Calculated properties

* Ti<sub>3</sub>Nb<sub>3</sub>CN<sub>5</sub> (space group P3m1, trigonal): r2SCAN+rVV10 electronic DOS in a window of about ±0.4 eV centered on the Fermi energy 0.441 states/eV per atom